PBE+D3(BJ) run on Bi2Te2Se (space group #160), neutral Bi vacancy (V_Bi) (next to 3 Se and 3 Te), 35-atom supercell, referenced to the pure elements (remark: doubtful) finished: E_form = 2.7 eV
PET-MAD-S 1.6+D3(BJ) (machine-learned potential) run on ordered WSe0.25S1.75 (space group #8), neutral S vacancy (V_S) (site 3 of 7), 24-atom supercell, referenced to the pure elements finished: E_form = 3.8 eV
LAK run on AgCu2Sn (space group Pmm2), Zn substituting for Sn (site 2 of 2), 25% Zn finished: average DOS within approximately ±0.4 eV of the Fermi level = 0.262 states/eV per atom
GGA-PBEsol run on Ga2Al2GeO8 (space group C2/m) (remark: without LO-TO splitting) finished: maximum zone-center phonon frequency (no LO-TO splitting) = 814 cm^-1
PET-OMAD-S (machine-learned potential) run on ordered Ga0.4Al0.6Sb (space group #5) finished: formation energy = -0.1 eV/atom
GGA-PBEsol run on Cu2CdSnO4 (space group #149), neutral O vacancy (V_O) (4-fold site), 24-atom supercell finished: largest displacement magnitude among host-lattice atoms = 0.499 Å
PET-OMat-S (machine-learned potential) run on Mn2SiGe (space group P21), (100) surface, 13.7 Å film finished: γ_surf = 1.4 J m-2
revTPSS run on C15 YAl2, Sn-for-Al substitution (Sn_Al), 1/16 substitution finished: average DOS within approximately ±0.4 eV of the Fermi level = 0.469 states/eV per atom
WC run on bcc Hg, (001)-oriented surface, 5.7 Å thick layer finished: E_vac − E_VBM = 5.1 eV
LDA run on C11b NbSi2 (space group I4/mmm), neutral Nb vacancy, 27-atom cell finished: average nearest-neighbor outward relaxation at the defect site = 0.037 Å, largest displacement magnitude among host-lattice atoms = 0.080 Å
PET-MAD-S 1.6 (machine-learned potential) run on ordered TiSi0.5Ge1.5 (space group #13), (001)-oriented surface, 4.3 Å thick layer finished: γ_surf = 1.5 J m-2
LDA+U run on CrMoO6 (space group #6) (remark: doubtful: it relaxed to a cell whose proportions differ from the given one's by over 8%) finished: effective mass of electrons = 1.40 m_e